Computed values

aluminum cluster containing 6 atoms, supported on copper(111), most stable structure that is 3D or stands on the surface
functional: r²SCAN+rVV10
shortest Al-Al distance within the cluster: 2.60 Å
shortest distance to a surface Cu atom: 2.37 Å
net Bader charge on the cluster: 3.66 e
net Hirshfeld spin moment on the cluster: 0.0 μB
adhesion energy against the free cluster frozen in this shape (positive if bound): 10.96 eV

a 3-atom Al cluster on bare NiAl(110), lowest flat-lying form
functional: r²SCAN+rVV10
shortest Al-Al distance within the cluster: 2.66 Å
shortest distance to a surface Ni atom: 2.38 Å
net Bader charge on the cluster: 2.18 e
net Hirshfeld spin moment on the cluster: 0.0 μB
adhesion energy against the free cluster frozen in this shape (positive if bound): 7.71 eV

a 5-atom Al cluster on bare Ge(100), with buckled dimers (p(2×2)), lowest heaped or upright form
functional: r²SCAN+rVV10
shortest Al-Al distance within the cluster: 2.50 Å
shortest distance to a surface Ge atom: 2.43 Å
net Bader charge on the cluster: 3.31 e
net Hirshfeld spin moment on the cluster: 0.5 μB
adhesion energy against the free cluster frozen in this shape (positive if bound): 8.56 eV

a 5-atom Al cluster on monolayer WS2, lowest heaped or upright form
functional: r²SCAN+rVV10
shortest Al-Al distance within the cluster: 2.52 Å
shortest distance to a surface S atom: 2.43 Å
net Bader charge on the cluster: 1.12 e
net Hirshfeld spin moment on the cluster: 0.4 μB
adhesion energy against the free cluster frozen in this shape (positive if bound): 1.56 eV